Simulation summary

Q: What does r2SCAN+rVV10//rev-vdW-DF2 give for CH<sub>3</sub> transfer from adsorbed Al(Me-amd)(CH<sub>3</sub>) to the Al/Sc-terminated Al<sub>3</sub>Sc(111) surface to form adsorbed Al(Me-amd) (Me-amd: N,N'-dimethylacetamidinate) (remark: the same calculation in rev-vdW-DF2 missed its lab check)?
A: The reaction barrier measured from the adsorbed reactant is 1.07 eV.

Task: estimate the rev-vdW-DF2 result for the reaction RhCp(CO)* → Rh(CO)* + (Cp)* on Rh(211) (remark: this method missed its lab check; the saddle has no imaginary mode on a rigid slab).
Answer: reaction barrier measured from the adsorbed reactant 0.36 eV

Task: estimate the r2SCAN+rVV10//rev-vdW-DF2 result for the reaction Ru(chd)(CO)3* → Ru(cyclo[CH2CHCHCHCHCH])(CO)3* + H* on Ru(0001) precovered with 5.0 O per nm² (1.59 nm² cell, chd: 1,3-cyclohexadiene) (remark: the same calculation in rev-vdW-DF2 missed its lab check on clean surfaces' barriers; the barrier may be too high, as the path starts above the reactants' lowest state).
Answer: reaction barrier measured from the adsorbed reactant 1.29 eV and TS energy vs. gas-phase reactant -2.34 eV

Q: What does optB88-vdW//rev-vdW-DF2 give for the H-transfer step from adsorbed SiH<sub>2</sub>Cl<sub>2</sub> to the Mo(110) surface, SiH<sub>2</sub>Cl<sub>2</sub>* → SiHCl<sub>2</sub>* + H* (remark: the same calculation in rev-vdW-DF2 missed its lab check; it probably has a faster way to split; further bonds break past the saddle)?
A: The reaction barrier measured from the adsorbed reactant is 0.02 eV and the TS energy vs. gas-phase reactant is -2.41 eV.

Q: What does RPBE//rev-vdW-DF2 give for the reaction CCH2CHC* → CCHCHC* + H* on Ir(211)?
A: The reaction barrier measured from the adsorbed reactant is 1.20 eV.

Q: What does RPBE//rev-vdW-DF2 give for the reaction Mo(CH3C(CH2)(CH3)N)* → Mo* + CH3C(CH2)(CH3)N* on Mo/Si-terminated tetragonal MoSi2(110) (remark: the saddle has no imaginary mode on a rigid slab)?
A: The reaction barrier measured from the adsorbed reactant is 0.93 eV.

Q: What does RPBE//rev-vdW-DF2 give for CH<sub>3</sub>C(CH<sub>3</sub>)NH(ads) → CH<sub>3</sub>C(CH<sub>3</sub>)N(ads) + H(ads) on CoSi(100) with mixed Co/Si termination?
A: The reaction barrier measured from the adsorbed reactant is 1.01 eV and the TS energy vs. gas-phase reactant is 0.38 eV.

Task: estimate the rev-vdW-DF2 result for the reaction CuO(hfac)* → Cu(hfac)* + O* on Cu(111) (hfac: hexafluoroacetylacetonate) (remark: this method missed its lab check).
Answer: reaction barrier measured from the adsorbed reactant 0.40 eV

Task: estimate the rev-vdW-DF2 result for NCH<sub>2</sub>CHN(ads) → CH<sub>2</sub>CHN(ads) + N(ads) on NiAl(110) with mixed Al/Ni termination (remark: this method missed its lab check).
Answer: reaction barrier measured from the adsorbed reactant 1.41 eV

Task: estimate the rev-vdW-DF2 result for bond scission in Mo(NH)(CO)* to give Mo(CO)* and NH* on a β-Mo<sub>2</sub>N(001) slab terminated by Mo and N atoms (remark: this method missed its lab check).
Answer: reaction barrier measured from the adsorbed reactant 0.92 eV

Task: estimate the RPBE//rev-vdW-DF2 result for the reaction SiH3CH3* → SiH2CH3* + H* on Sc/Si-terminated ScSi(010) (axes c < a < b).
Answer: reaction barrier measured from the adsorbed reactant 0.23 eV and TS energy vs. gas-phase reactant -0.25 eV

Task: estimate the r2SCAN+rVV10//rev-vdW-DF2 result for the H-transfer step from adsorbed WHO2Cl to the W(110) surface, WHO2Cl* → WO2Cl* + H* (remark: the same calculation in rev-vdW-DF2 missed its lab check; the top lies below the separated reactants or products).
Answer: reaction barrier measured from the adsorbed reactant -0.02 eV

Task: estimate the rev-vdW-DF2 result for the reaction SiCl2N(CH3)2* → N(CH3)2* + SiCl2* on Si-terminated C49-TiSi2(021) (axes a < c < b) (remark: this method missed its lab check; the barrier may be too low, as DFT didn't follow the whole path).
Answer: reaction barrier measured from the adsorbed reactant 0.41 eV

Q: What does rev-vdW-DF2 give for the reaction CH3CH(C)NCHCNC* → CH3CH(C)NCHC* + CN* on Ni(111) (remark: this method missed its lab check)?
A: The reaction barrier measured from the adsorbed reactant is 0.64 eV.

Q: What does rev-vdW-DF2 give for the reaction RuCl(CO)2* → RuCl(CO)* + CO* on Ru/Si-terminated CsCl-type RuSi(110) (remark: this method missed its lab check)?
A: The reaction barrier measured from the adsorbed reactant is 0.79 eV.

Task: estimate the rev-vdW-DF2 result for Rh(C<sub>2</sub>H<sub>5</sub>)F<sub>2</sub>(ads) → Rh(C<sub>2</sub>H<sub>5</sub>)F(ads) + F(ads) on RhAl(110) with mixed Al/Rh termination (remark: this method missed its lab check).
Answer: reaction barrier measured from the adsorbed reactant 0.45 eV